DFT results

K2NiF4-type Ba2ZrO4, +4.5% [001]/[100] shear strain by vdW-DF2 (remark: doubtful) → harmonic average of the effective mass of holes over crystal directions 1.843 m0
Sr2SnS3 (C2/c) by PBEsol+D3 → harmonic average of the effective mass of holes over crystal directions 0.917 m0
B3 Rb1 S5 (P1, No. 1) by GGA-PBEsol (remark: doubtful) → harmonic average of the effective mass of holes over crystal directions 2.424 m0
Li1 Lu2 Nb1 O6 (P21/c, No. 14) by GGA-PBEsol (remark: doubtful) → harmonic average of the effective mass of holes over crystal directions 2.720 m0
carbon dioxide (CO2) (Pbcn, No. 60) by vdW-DF2 (remark: doubtful) → harmonic average of the effective mass of holes over crystal directions 2.671 m0
Cl1 H1 Hf1 S1 (R3m, No. 160) by mTASK → harmonic average of the effective mass of holes over crystal directions 0.866 m0
Au3 S3 Ta1 Te1 (R3m, No. 160) by GGA-PBEsol → harmonic average of the effective mass of holes over crystal directions 0.447 m0, G_Hill 20.11 GPa, aggregate Young's modulus Y (VRH) 51.33 GPa, single-crystal elastic constant C11 69.42 GPa, single-crystal elastic constant C12 25.13 GPa
Cs3 Na1 Te4 (Immm, No. 71) by SCAN+rVV10 → harmonic average of the effective mass of holes over crystal directions 1.027 m0
Cs4CdBi2Cl12 (R-3m) by r²SCAN → harmonic average of the effective mass of holes over crystal directions 1.281 m0
Ca1 In2 O6 Sn1 (R-3, No. 148) by DFT-LDA (remark: doubtful) → harmonic average of the effective mass of holes over crystal directions 1.803 m0
Na2CoSnSe4 (I-4) by GGA-PBEsol → harmonic average of the effective mass of holes over crystal directions 1.360 m0, max. atomic spin moment m_s 2.072 μ_B
Al1 As1 In2 P2 (P3m1, No. 156), (0001) in-plane biaxial strain of +1.6% by r²SCAN → harmonic average of the effective mass of holes over crystal directions 0.202 m0, total energy per atom referenced to zero strain 5.721 meV per atom, avg. in-plane stress (+ = tension) 2.287 GPa
PbCo2F6 (P-31m) by MS-PBEl (remark: doubtful) → harmonic average of the effective mass of holes over crystal directions 3.378 m0
Mg2 O6 Sb1 Sc1 (R3, No. 146) by GGA-PBEsol → harmonic average of the effective mass of holes over crystal directions 2.581 m0, G_Hill 92.20 GPa, aggregate Young's modulus Y (VRH) 233.5 GPa, single-crystal elastic constant C11 296.3 GPa, single-crystal elastic constant C12 118.2 GPa
Cl2 Cr1 F1 (Immm, No. 71), (001) in-plane biaxial strain of +1% by rev-vdW-DF2 → harmonic average of the effective mass of holes over crystal directions 3.324 m0, max. atomic spin moment m_s 2.831 μ_B, total energy per atom referenced to zero strain 1.678 meV per atom, avg. in-plane stress (+ = tension) 1.624 GPa
indium vanadate (InVO4) (I41/a, No. 88) by r²SCAN (remark: doubtful) → harmonic average of the effective mass of holes over crystal directions 1.897 m0
Ca1 Cl4 K2 (I4/mmm, No. 139) by DFT-LDA → harmonic average of the effective mass of holes over crystal directions 1.998 m0
C28H30O2S2 (P-1, No. 2) by rVV10 → harmonic average of the effective mass of holes over crystal directions 2.226 m0
As3 H4 Mn1 N1 S6 (R3, No. 146), (0001) in-plane biaxial strain of +1.5% by r²SCAN (remark: doubtful) → harmonic average of the effective mass of holes over crystal directions 2.115 m0
Hf1 O5 Se1 Zr1 (Pm, No. 6), uniaxial [010] strain of -1% by MVS (remark: doubtful) → harmonic average of the effective mass of holes over crystal directions 0.635 m0
COTe (R3m) by TASK → harmonic average of the effective mass of holes over crystal directions 2.087 m0
I3 In2 Na1 (Immm, No. 71) by GAM → harmonic average of the effective mass of holes over crystal directions 0.600 m0, G_Hill 5.24 GPa, aggregate Young's modulus Y (VRH) 13.81 GPa, ν (Hill average) 0.316, polycrystalline longitudinal sound velocity 2.236 km s⁻¹
H6 Mg1 Sr2 (P-3m1, No. 164) by GGA-PBEsol (remark: doubtful) → harmonic average of the effective mass of holes over crystal directions 0.462 m0
C22H12S2 (P21), +4.5% shear strain between [010] and [100] by rVV10 (remark: doubtful: the cells may differ in a second way, such as a distortion that only some of them made, so their differences needn't come from the stated change) → harmonic average of the effective mass of holes over crystal directions 1.563 m0, total energy per atom referenced to zero strain 0.796 meV per atom
Cd2 Pb2 Se1 Te3 (Amm2, No. 38) by r²SCAN → harmonic average of the effective mass of holes over crystal directions 0.582 m0, optical transition energy (median) 3.924 eV
Ga2SeTe2 (Imm2) by r²SCAN (remark: doubtful) → harmonic average of the effective mass of holes over crystal directions 0.419 m0
Al4 S2 Si1 Sn1 (I-4, No. 82) by r²SCAN → harmonic average of the effective mass of holes over crystal directions 0.412 m0
orthorhombic-I zirconium dioxide, (001) in-plane biaxial strain of +0.8% by r²SCAN → harmonic average of the effective mass of holes over crystal directions 1.848 m0, total energy per atom referenced to zero strain 1.667 meV per atom, avg. in-plane stress (+ = tension) 3.194 GPa
Ag1 Au1 S1 (P1, No. 1), P1-ordered, unlike-pair fraction 62% by r2SCAN+D3(BJ) → harmonic average of the effective mass of holes over crystal directions 0.394 m0
C14H12F12I2N2 (P-1), at 2 GPa by r²SCAN (remark: doubtful) → harmonic average of the effective mass of holes over crystal directions 4.102 m0
Al4 As4 Se1 Zn1 (R3m, No. 160) by MS2 → harmonic average of the effective mass of holes over crystal directions 0.361 m0
C26H34N4 (P-1, No. 2), at 3 GPa by r2SCAN+rVV10 → harmonic average of the effective mass of holes over crystal directions 1.242 m0